Computed values

pristine m-HfO2(-111) after substitution of S for 10.7 O/nm², reaction O(surface) + H2S(g) → S(surface) + H2O(g), 1.31 nm² slab cell; rev-vdW-DF2//r²SCAN+rVV10 (remark: not checked against measurements; a rebuilt layer, which a real surface needn't reach); coverage-averaged reaction energy, 0 → this coverage 0.52 eV; avg. reaction energy, initial coverage 6.9 nm⁻², final coverage as stated 0.92 eV
amorphous SiO2 with 4.1 OH per nm², reaction O-H* + Ru(cymene)(chd) → O-Ru(chd)(cymene·H)* (Ru(cymene)(chd) = (1,3-cyclohexadiene)(p-cymene)ruthenium), 1.45 nm² cell; ωB97M-V//r²SCAN+rVV10 (remark: r2SCAN+rVV10 missed its lab check on barriers; a lower path may exist; one patch of a glass that a learned potential made; the reference surface relaxed to a lower form; the slab has a lower form); apparent barrier (transition state vs. separated reactants) 0.53 eV
AlEt3 adsorbed on bare Ge(100), with buckled dimers (p(2×2)), coverage 0.78 per nm², reacted: split into AlC4H10 (on Ge) and C2H5 (on Ge), 1 Al-C bond opened; RPBE-D3//r²SCAN+rVV10 (remark: the same calculation in r2SCAN+rVV10 missed its lab check; counts from the monomer, though the vapour can be largely dimers; other products may be lower); reactive chemisorption energy, gas-phase reference (negative = exothermic) -1.76 eV
Al on the Hf sublattice at the 180° domain boundary on (100) in polar orthorhombic HfO2 (Pca2_1, No. 29), with the tetragonal pattern reversed and the polar layers in register, charge -1, defect at (0, 0, 0) of the non-polar parent's cell, one defect per 51 Å² of wall, wall moving with oxygen crossing the cation plane; PBEsol on r²SCAN+rVV10 geometries (remark: not checked against measurements; the wall slides freely from some places; uncorrected for its images' field, which can attract the wall); overall activation energy for the domain wall to cross the defect, easier direction 0.379 eV; E_a for domain-wall motion past the defect (overall, hard direction) 0.546 eV
(110) face of rutile TiO2 without adsorbates, etch step CCl4(g) → CCl2 (on 1 O) + 2 Cl (each on 1 Ti) (CCl4 breaking its C-Cl bond), 1.15 nm² slab cell; rev-vdW-DF2//r²SCAN+rVV10 (remark: not checked against measurements; sensitive to the slab's thickness); adsorption energy before reaction (negative if bound) -0.58 eV; reaction energy from the separated reactants to the product -2.40 eV
In_Ta in a-Ru50Ta50, site average; PBEsol on r²SCAN geometries (remark: not checked against measurements; a learned potential made the glass; only 2 sites gave a value); E_sub (vs. bulk In and bulk Ta) 0.79 eV
reduced-density amorphous InGaZnO4 (ρ = 5.24 g cm⁻³), In atom (bonded to 6 O at 2.05 to 2.34 Å), pristine, quenched model 5; r²SCAN with semicore states (remark: such values missed their lab check, which had only other elements; a learned potential made the glass); ¹¹⁵In quadrupolar coupling constant C_Q -300 MHz
titanium mononitride (TiN) in Fm-3m, cubic, cobalt diffusion via vacancies, occupying the N lattice site, associated with a missing N atom; optB86b-vdW on r²SCAN geometries (remark: not checked against measurements); vacancy–solute binding energy, positive for attraction 0.03 eV
amorphous oxide of Ga and Zn in the atomic ratio 1:5, Ga atom (bonded to 4 O; 3.09 Å from the defect) at an O vacancy (charge +2; the missing O was bonded to 1 Ga and 2 Zn; nearest metals Zn at 2.3 Å, Zn at 2.6 Å, Zn at 2.7 Å, Zn at 2.7 Å and Ga at 3.1 Å); HSE06 on r²SCAN geometries (remark: such values missed their lab check; a learned potential made the glass; includes a lasting rearrangement of the glass); nuclear quadrupole coupling constant C_Q of ⁷¹Ga 27.0 MHz
single gas-phase pair of neutral Zn and Nb atoms, lowest state identified, spin-unrestricted SCF; scalar-relativistic r²SCAN; ⟨S**2⟩ at r = 0.7 Å 3.77; ⟨S**2⟩ at r = 0.8 Å 3.77; ⟨S**2⟩ at r = 0.9 Å 3.77; ⟨S**2⟩ at r = 1 Å 3.78; ⟨S**2⟩ at r = 1.1 Å 3.78; ⟨S**2⟩ at r = 1.2 Å 3.79
the gas-phase dissociative electron attachment e⁻ + RuOCl2 → RuCl2⁻ + O; CCSD(T)//ωB97X-D3(BJ) (remark: not checked against measurements; some of this molecule's thresholds have a large triples correction; a ground state's spin is unsure; spin-contaminated); thermodynamic threshold (T = 0 K) 1.72 eV
Mo in Im-3m, free-standing 1.04 nm diameter [110] nanowire, 24 atoms per repeat, 300 K, current along the wire, by projection on atomic spheres; DFT-r2SCAN (remark: magnetic here, unlike the bulk, perhaps spuriously); fraction of the ballistic conductance carried by undercoordinated atoms 81.0 %
AlOs in Pm-3m, cubic, antisite mixing between the sublattices, degree of long-range order η = 0.00, 1 for perfect order, 0 for a random alloy; DFT-PBEsol (remark: the lattice partly rebuilt itself on relaxing; a cell changed shape, which a film might not allow); density 12.7 g/cm3; volume change relative to the perfect crystal with the same number of lattice sites (uncertainty at least 0.5 percentage points) 5.6 %
bare Ru(0001), inhibitor layer of dichlorodimethylsilane (bound by SiMe2Cl2 → SiC2H5Cl2* + ½ H2), 1.57 nm² cell, 0.6 molecules per nm²; r²SCAN+rVV10; work function Φ 4.28 eV
a free-standing (111) film of 2 cation layers cut from polar orthorhombic (Pca21) Hf0.5Zr0.5O2, polar axis c, Hf and Zr in alternate planes, bare; r²SCAN+rVV10 (remark: not checked against measurements); interlayer separation Δz between cation planes 1 and 2 (plane 1 at the positive polar surface) 2.934 Å
amorphous phase of In-Ga-Zn-O with 5:1:3 cation stoichiometry, O atom (bonded to 2 In and 2 Zn at 1.96 to 2.18 Å), pristine, quenched model 2; r²SCAN with semicore states (remark: such values missed their lab check; a learned potential made the glass; the sign means little, as η is near 1); C_Q (e²qQ/h) of ¹⁷O 1.83 MHz
a-Sc2O3, reaction Sc-O + H2O → Sc-OH + H-O of one molecule with one Sc-O bond, at one 2.11 Å bond picked for a low transition state and for a low product, with the attacked Sc bonded to 6 O, and the leaving O to 4 Sc at angles of 101°, 104° and 113° to the bond, in the product; r²SCAN+rVV10 (remark: a learned potential made the glass; other bonds change too; the attacked bond doesn't fully break); Bader effective charge of the Sc being attacked 2.10 e; q_Bader(leaving O) -1.40 e; net Bader charge on the reacting molecule's O -1.30 e; net atomic charge of the transferred H from Bader analysis 0.62 e
an extra Na atom in amorphous TaN, relaxed from the largest voids, mean over sites; DFT-r2SCAN (remark: a learned potential made the glass); net Bader charge on Na at the saddle point of the lowest-barrier jump 0.80 e; Na Bader volume in the transition state for the lowest-barrier migration hop 6.6 Å³; Na magnetic moment at the saddle point of the easiest hop 0.0 μB; distance from Na to its nearest atom at the easiest hop's saddle 2.09 Å
a C dangling bond (backed by three Si) near the interface of SiO2 on the polar faces of 4H-SiC, 0.8 Å into the 4H-SiC from interface 2, the C face, (000-1), of 4H-SiC against SiO2, total charge +1, reaction: among the atoms of C-H + H in a bond of the channel, a step that breaks C-H and Si-H and forms C-H and C-Si; DFT-r2SCAN (remark: one path at one site in one model; the products have a lower arrangement; the same calculation in HSE06 missed its lab check); energy of the final state relative to the neutral dangling bond alone, H2 in the gas and a hole at the valence edge of 4H-SiC -1.34 eV
amorphous Ga–Zn mixed oxide, Ga:Zn = 2:1 in at.%; DFT-r2SCAN (remark: a learned potential made the glass); O coordination number distribution, CN = 2 2 %; O coordination number distribution, CN = 3 82 %; O coordination number distribution, CN = 4 16 %; O coordination number distribution, CN = 5 0 %
single gas-phase pair of neutral Mn and Tc atoms, head-on impact, CM-frame energies, lowest electronic state obtained; scalar-relativistic PBE0 (remark: not checked against measurements); classical turning point at 1000 eV 0.596 Å; classical turning point at 3000 eV 0.4145 Å
alpha-Al2O3 in R-3c, vacancy of O next to a vacancy of O, charge -1, spin 1/2, about Ci symmetry, nucleus: Al with 5 O at 1.88 to 2.01 Å, 2.82 Å from the atom with the most spin, mean of 2 alike; r²SCAN on HSE06 geometries (remark: the isotropic part lacks core polarization); isotropic ²⁷Al HFCC 453 MHz; axial hyperfine coupling constant b of ²⁷Al with A∥ = a + 2b 14.9 MHz
bare Rh(100) following oxygen adsorption, 0.9 × 10¹⁴ cm⁻² O added, 1.15 nm² slab cell; r²SCAN+rVV10 (remark: from a provisional projection; its electronic state is in doubt); initial-state average ICOHP of the back bonds to Rh left unbroken, for surface Rh that gains 1 added O neighbours -1.33 eV; bond-averaged ICOHP for intact back bonds from surface Rh with 1 added O to neighboring Rh, after modification -1.19 eV
single gas-phase pair of neutral P and Sc atoms, lowest state found, E(AB) − E(A) − E(B); scalar-relativistic MP2 (remark: not checked against measurements); energy relative to the separated atoms at R = 0.5 Å 719.9 eV; energy relative to the separated atoms at R = 0.6 Å 435.4 eV; energy relative to the separated atoms at R = 0.7 Å 285.7 eV; energy relative to the separated atoms at R = 0.8 Å 188.7 eV; energy relative to the separated atoms at R = 0.9 Å 119.6 eV; energy relative to the separated atoms at R = 1 Å 75.17 eV
amorphous phase of In-Ga-Zn-O with 3:1:2 cation stoichiometry, H atom (neighbours Zn at 1.68 Å (which has 3 O), Zn at 1.79 Å (4 O); nearest O at 2.58 and 2.59 Å) at interstitial H (charge 0; as H on metal; nearest metals Zn at 1.7 Å, Zn at 1.8 Å, Zn at 3.0 Å, In at 3.6 Å and In at 3.7 Å); DFT-r2SCAN (remark: a learned potential made the glass; the structure isn't a minimum in HSE06; this form is never the stable one in HSE06); atomic s spin population ρ_s in the PAW sphere 0.085 electrons
rhombohedral LN in R3c, rhombohedral, Mo_{i}, under the most favourable growth conditions for the dopant, Δμ_Mo = 0 eV relative to the elemental phase; r²SCAN with HSE06 band edges (remark: a lower state may be missing; not checked against measurements); energy of formation for net charge +2 with the electron chemical potential at the VBM -5.26 eV; energy of formation for net charge +1 with the electron chemical potential at the VBM -1.23 eV; energy of formation for net charge 0 with the electron chemical potential at the VBM 2.65 eV
splitting of chemisorbed CH2CH into adsorbed C2H2 and a hydrogen adatom on Si-terminated WSi2(112) with the tetragonal structure; harmonic transition-state theory on RPBE//rev-vdW-DF2; base-10 logarithm of the forward reaction rate constant in s⁻¹ at 200 °C -2.7; base-10 logarithm of the forward reaction rate constant in s⁻¹ at 300 °C 0.0; base-10 logarithm of the forward reaction rate constant in s⁻¹ at 400 °C 1.9; base-10 logarithm of the per-site reverse rate constant in s⁻¹ at 300 °C and unit coverages 0.0
the gas-phase ligand exchange MoO2Br2 + AlH3 → MoH(O)2Br + AlH2Br; ωB97M-V//ωB97X-D3(BJ); Eckart κ(T) for the highest transition state at T = 100 °C 1; Eckart κ(T) for the highest transition state at T = 200 °C 1; Eckart κ(T) for the highest transition state at T = 300 °C 1; Eckart κ(T) for the highest transition state at T = 400 °C 1
interstitial F segregated to the tetragonal WSi2(110)/TiN(111) interface with N termination of the TiN, preferred interstitial site, one solute in every 0.71 nm², 4:9 surface cells coincident, 0.2° twist, TiN lattice strained by 1.2% and 0.4%; DFT-r2SCAN (remark: not checked against measurements; an idealized interface, with no sites tried inside the TiN); segregation energy referenced to an interstitial site in bulk WSi2 (negative values favor segregation) -6.01 eV
missing oxygen atom in the amorphous Ga2O3 network, structure 4, 180 atoms per cell, E_F = E_C, μ = ½E(O2); DFT-r2SCAN (remark: a learned potential made the glass; not checked against measurements; corrected for the glass's own relaxation); lowest defect formation energy over all sites, charge state +2 3.23 eV
adsorbed SiH3N(CH3)2 on Si-terminated C54-TiSi2(111); rev-vdW-DF2 (remark: this method missed its lab check on binding energies; some starts fell apart, so it may be short-lived); Gibbs adsorption energy within the harmonic approximation at 200 °C and 10 Pa 0.34 eV; Gibbs adsorption energy within the harmonic approximation at 300 °C and 10 Pa 0.63 eV; Gibbs adsorption energy within the harmonic approximation at 400 °C and 10 Pa 0.90 eV
wurtzite BeO in P63mc, Li on Be's site, in its lowest form at each charge; DFT-HSE06 (remark: not checked against measurements); formation energy change ΔE_form of the defect in charge state 0 for a -1.5% hydrostatic change in cell volume 119 meV; formation energy change ΔE_form of the defect in charge state 0 for a +1.5% hydrostatic change in cell volume -121 meV; E_form(ε_biax = -2%) − E_form(ε_biax = 0), (001) plane, q = 0 365 meV; E_form(ε_biax = +2%) − E_form(ε_biax = 0), (001) plane, q = 0 -379 meV; change in defect formation energy at -1% strain under uniaxial stress along [100] for charge state 0, most favorable orientation 69 meV; change in defect formation energy at +1% strain under uniaxial stress along [100] for charge state 0, most favorable orientation -72 meV